DFT results

| compound | case | functional | remark | Franck–Condon (vertical) charge transition level, -1 → -2, above the GaAs valence band edge [eV] | E(q = -2, geometry of q = -1) − E(q = -2, relaxed geometry) [eV] | Franck–Condon (vertical) charge transition level, -2 → -1, above the GaAs valence band edge [eV] | E(q = -1, geometry of q = -2) − E(q = -1, relaxed geometry) [eV] | configuration coordinate displacement ΔQ for the -1/-2 transition [amu^½ Å] |
|---|---|---|---|---|---|---|---|---|
| V_As defect in the interface region of HfO<sub>2</sub> on GaAs(110) | at 0.9 Å into GaAs off interface 1, the GaAs (110) upper face bordering HfO<sub>2</sub>, with bonds to 3 Ga and 1 Hf | HSE06 | one site in one model; a metastable level; includes a wider rearrangement of the stack; the defect moves or rebonds away from this site; not converged with the cell's size; this method missed its lab check; includes rebonding | 1.67 | 0.54 | 0.20 | 0.93 | 12.8 |